Calculated properties

* GaAu8Si2 in C2/m: r2SCAN mean Bader basin volume (Au) 20.0 Å³, mean Bader basin volume (Ga) 12.6 Å³, mean Bader basin volume (Si) 11.8 Å³
* C2H6CoO6 in P21/c: r²SCAN+U+rVV10 mean Bader basin volume (Co) 9.3 Å³, mean Bader basin volume (H) 3.0 Å³, mean Bader basin volume (C) 6.2 Å³, mean Bader basin volume (O) 16.2 Å³
* ZnNi3Sr2As4 in P-4m2: r2SCAN mean Bader basin volume (Sr) 17.2 Å³, mean Bader basin volume (Ni) 14.3 Å³, mean Bader basin volume (Zn) 14.1 Å³, mean Bader basin volume (As) 21.8 Å³
* PuRb2Cl5 in Pnma: r²SCAN+U mean Bader basin volume (Rb) 27.5 Å³, mean Bader basin volume (Pu) 20.4 Å³, mean Bader basin volume (Cl) 33.2 Å³
* Co8Ca3B6 in Fmmm: r2SCAN mean Bader basin volume (Ca) 11.7 Å³, mean Bader basin volume (Co) 12.0 Å³, mean Bader basin volume (B) 9.1 Å³
* SnKSe3 in P-1: r²SCAN+rVV10 mean Bader basin volume (K) 23.0 Å³, mean Bader basin volume (Sn) 18.8 Å³, mean Bader basin volume (Se) 36.6 Å³
* Al9Fe3Sc2 in C2/c: r2SCAN mean Bader basin volume (Sc) 11.7 Å³, mean Bader basin volume (Fe) 27.5 Å³, mean Bader basin volume (Al) 11.9 Å³
* In2MgLa4 in R-3m: r2SCAN mean Bader basin volume (La) 30.9 Å³, mean Bader basin volume (Mg) 20.8 Å³, mean Bader basin volume (In) 45.0 Å³
* Ir3Sr5O12 in P-62m: r2SCAN mean Bader basin volume (Sr) 15.7 Å³, mean Bader basin volume (Ir) 13.0 Å³, mean Bader basin volume (O) 13.1 Å³
* Au4ZrMg3 in P4/mmm: r2SCAN mean Bader basin volume (Mg) 5.7 Å³, mean Bader basin volume (Zr) 14.6 Å³, mean Bader basin volume (Au) 28.2 Å³
* Tm2BaTe4 in Pnma: r²SCAN+rVV10 mean Bader basin volume (Ba) 28.3 Å³, mean Bader basin volume (Tm) 16.6 Å³, mean Bader basin volume (Te) 44.6 Å³
* Mg6PdPt2 in P-3m1: r2SCAN mean Bader basin volume (Mg) 6.4 Å³, mean Bader basin volume (Pd) 27.3 Å³, mean Bader basin volume (Pt) 44.2 Å³